{"compound": "ZrNbTa₂Si₄", "space_group": "Pmmm", "method": "DFT-LDA", "electronic DOS in a window of about ±0.2 eV centered on the Fermi energy [states/eV per atom]": 0.442}